spin-polarized r2SCAN+rVV10 on geometries relaxed without spin predicts that a shorted capacitor of polar (Pca21) Hf0.5Zr0.5O2 (001) between Ti-ended TiN(111) electrodes (8 cation planes thick, ordered alloy, rock-salt TiN strained to fit the film, abrupt single-domain model, polarization counted from cubic fluorite, with 1/2 F added for each outermost cation at its top interface) (remark: not checked against measurements) has an energy difference between the polarities (polarized up minus down) of -0.14 J/m². LDA on r2SCAN+rVV10 geometries gives a shorted capacitor of wurtzite Al0.67Sc0.33N (0001) between Al(111) electrodes (8 cation planes thick, ordered alloy with zigzag chains of the rarer cation, fcc Al strained to fit the film, abrupt single-domain model, with 1 N removed and 1 O added for each outermost cation at its top interface) (remark: not checked against measurements; an electrode reconstructed) an energy difference between the polarities (polarized up minus down) of 0.11 J/m². PBEsol with a finer k-mesh on r2SCAN+rVV10 geometries predicts that a wurtzite Al0.67Sc0.33N(0001) film sandwiched between Ti-terminated TiN(111) electrodes under short-circuit conditions (8 cation planes thick, ordered alloy with zigzag chains of the rarer cation, rock-salt TiN strained to fit the film, single domain, with 1/3 N added for each outermost cation at its top interface) (remark: not checked against measurements; the electrode is strained by up to 5.6%; an interface reacted) has an energy difference between the polarities (polarized up minus down) of -0.59 J/m². PBEsol with a finer k-mesh on r2SCAN+rVV10 geometries gives a metal-ferroelectric-metal stack of (001)-oriented P4mm PbTiO3 and Pt(001) electrodes at zero bias (17 cation planes thick, ending in PbO, fcc Pt strained to fit the film, abrupt single-domain model, with La in place of all the outermost cations at its top interface) (remark: not checked against measurements) an energy difference between the polarities (polarized up minus down) of 0.69 J/m².